First-principles data

[r2SCAN] gallium phosphate in P6₂22, #180: ΔE_f = -2.31 eV atom⁻¹ [experimental value: GaPO4 (trigonal, P3121): formation enthalpy -1413 kJ/mol]
[HSE06] Tl₂MnFCl₃ in Immm, #71 (remark: not the ground state): ΔE_f = -1.58 eV atom⁻¹
[PBEsol] Ni₃AuCu₂Sn₂ in Amm2, #38: ΔE_f = -0.09 eV atom⁻¹
[HSE06] CsTaF6 in R-3 (remark: doubtful: it relaxed to a cell whose proportions differ from the given one's by over 8%): ΔE_f = -3.41 eV atom⁻¹
[vdW-DF] TiTaNiSi₅ in P4/mmm, #123 (remark: doubtful: it includes the strain energy of another functional's geometry): ΔE_f = 0.07 eV atom⁻¹
[r2SCAN+rVV10] Sr₃MgO in Pm3̄m, #221: ΔE_f = -1.19 eV atom⁻¹
[MS-PBEl] Hf₂TiS₆ in C2/m, #12 (remark: doubtful: it includes the strain energy of another functional's geometry): ΔE_f = -1.46 eV atom⁻¹
[PBEsol] UPd₂Sn₃ in P6/mmm, #191 (remark: not the ground state): ΔE_f = -0.09 eV atom⁻¹
[PBEsol] Ni2Cu4Al7Sn in Pm: ΔE_f = -0.24 eV atom⁻¹
[r2SCAN] NiPtF₆ in P312, #149: ΔE_f = -1.81 eV atom⁻¹
[RPA@r2SCAN] chromium diarsenide in P6̄m2, #187: ΔE_f = -0.09 eV atom⁻¹
[r2SCAN] MnCoLiAu₆ in Cm, #8: ΔE_f = -0.17 eV atom⁻¹
[r2SCAN] Au2ZnGeS2Se2 in Fmm2: ΔE_f = -0.25 eV atom⁻¹
[LDA] Mn₃Fe₂Ni in P3m1, #156 (remark: doubtful: it includes the strain energy of another functional's geometry): ΔE_f = 0.64 eV atom⁻¹
[GAM] AgInGeSe₄ in I4̄, #82: ΔE_f = -0.32 eV atom⁻¹
[HSE06] V₂CTe in P6₃/mmc, #194: ΔE_f = -0.36 eV atom⁻¹